First-principles data

r2SCAN+U predicts that Ag5Mn2Cl12 in C2/m has a first-neighbor distance r(Mn–Cl) of 2.48 angstrom and a first-neighbor distance r(Ag–Cl) of 2.50 angstrom.
r²SCAN gives Ti4Ni15Ga in P4/mmm a magnetic polarization J of 0.011 T and a spin polarisation P(E_F) of -42 %.
r2SCAN+U predicts that KMo2(P2O7)2 in P-1 has a first-neighbor distance r(P–O) of 1.49 angstrom, a first-neighbor distance r(Mo–O) of 1.99 angstrom and a first-neighbor distance r(K–O) of 2.61 angstrom.
r2SCAN+rVV10 predicts that Tl3Sc3US8 in R-3m has a largest local spin moment inside an integration sphere of 1.86 μB.
r2SCAN+rVV10 predicts that RbAgPu2Te4 in Cmcm has a first-neighbor distance r(Ag–Te) of 2.77 angstrom, a first-neighbor distance r(Pu–Te) of 3.13 angstrom and a first-neighbor distance r(Rb–Te) of 3.52 angstrom.
r²SCAN gives Hf2GaSb3 in P-4m2 a Hf 5d PDOS at E_F (states/eV/Hf atom) of 0.51, a Ga 4s PDOS at E_F (states/eV/Ga atom) of 0.050, a Ga 4p PDOS at E_F (states/eV/Ga atom) of 0.23, a Sb 5s PDOS at E_F (states/eV/Sb atom) of 0.015 and a Sb 5p PDOS at E_F (states/eV/Sb atom) of 0.19.
r²SCAN gives Bi3TcO7 in P21 a magnetic polarization J of 0.15 T and a spin polarisation P(E_F) of 100 %.
r2SCAN shifted to the HSE06 gap gives La3CuO6 in Cmc21 a calculated optical absorption onset relative to E_g of 0.11 eV, a direct absorption onset at α = 10 μm⁻¹ of 2.73 eV, a 589 nm absorption coefficient due to k-conserving transitions of 0.00 per μm and an ideal PCE at 0.5 μm absorber thickness (direct transitions only) of 16.2 %.
r²SCAN gives La5RuSi2 in Pbam a mean La Bader volume of 25.5 Å³, a mean Ru Bader volume of 31.5 Å³ and a mean Si Bader volume of 34.8 Å³.
r²SCAN gives KNaY2F8 in Pmmm a cell volume per atom of 14.2 A^3/atom.
r2SCAN+rVV10 predicts that Ba6AsSe2Cl3 in C2/m has a Se 4p orbital occupancy per atom of 5.4, an occupied Se 4p band centre relative to E_F of -3.87 eV, a Cl 3p orbital occupancy per atom of 5.8 and an occupied Cl 3p band centre relative to E_F of -6.66 eV.
r²SCAN gives MgCrAu6 in P4/mmm an absorptive part ε_2 of the interband dielectric function averaged from 800 to 2500 nm of 38.